With PET-MAD-S 1.6 (machine-learned potential), we obtain for NbW2Mo2 [Cm] an average volume per atom of 16.2 Å3/atom.